Compound & Space group & Case & Functional & Result \\
\hline
4H-SiC & P6$_3$mc & boron interstitial (B$_\text{i}$), 4H polytype, charge +2, C3v symmetry & r²SCAN & average B–C bond length over 3 bonds to the defect B 1.673 angstrom; net spin magnetic moment 1 μ_B \\
diamond (C) & - & boron-beryllium pair (B$_\text{C}$–Be$_\text{C}$), charge 0, nearly C3v symmetry & HSE06 at r²SCAN's lattice & average B–C bond length over 3 bonds to the defect B 1.529 angstrom; average Be–C bond length over 2 bonds to the defect Be 1.597 angstrom \\